Calculated properties

Rb2PtBr2I4 [I4/mmm], neutral Br interstitial, 36-atom supercell, referenced to the pure elements; DFT (PBEsol) (remark: doubtful); formation energy: 0.45 eV
monoclinic iron orthoniobate [P2/c], neutral H at an interstitial site, 24-atom supercell, referenced to the pure elements; r2SCAN meta-GGA; formation energy: -0.35 eV
C14 Be2W [P63/mmc], neutral Be-on-W antisite, 36-atom cell, W-rich; rSCAN (remark: doubtful: it includes the strain energy of another functional's geometry); formation energy: 2.90 eV
YZrPSe [R3m], neutral Se interstitial, 28-atom supercell, referenced to the pure elements; BLYP (remark: doubtful: it includes the strain energy of another functional's geometry); formation energy: 3.67 eV
Co4Al3Ge [Pmmm], neutral Ge-on-Al antisite (next to 6 Al and 8 Co), 32-atom supercell, referenced to the pure elements; DFT (PBEsol); formation energy: 0.80 eV
TiMoC [R3m], neutral Ti monovacancy (site 1 of 2), 24-atom supercell, referenced to the pure elements; r²SCAN+SOC; formation energy: 4.06 eV
RhPdNi2Ge2 [P4mm], neutral Rh vacancy, 24-atom cell, from the pure elements; DFT (PBEsol); formation energy: 1.21 eV
KMgAgS2 [P2/c], neutral Xe at an interstitial site, 40-atom supercell, referenced to the pure elements; DFT (PBEsol); formation energy: 1.78 eV